Computed values

| formula | symmetry | case | method | remark | isotropic ¹⁷O hyperfine coupling a [MHz] | axial ¹⁷O hyperfine coupling b (A∥ = a + 2b) [MHz] | quadrupole coupling eQVzz/h of ¹⁷O [MHz] | net spin on the atom (in its Voronoi cell) [electrons] |
|---|---|---|---|---|---|---|---|---|
| alpha-quartz silicon dioxide | P3$_{2}$21 | point defect Si$_{\mathrm{i}}$, charge +3, spin 1/2, about C1 symmetry, nucleus: O with 2 Si at 1.60 to 1.64 Å, 3.02 Å from the atom with the most spin | DD-PBE0 on HSE06 geometries | this charge is never the stable one | -28.3 | -3.96 | -5.14 | 0.036 |